Calculated properties

## TlAlPAs in P-4m2
DSH results
calculated lowest direct band-gap energy E_dir: 0.886 eV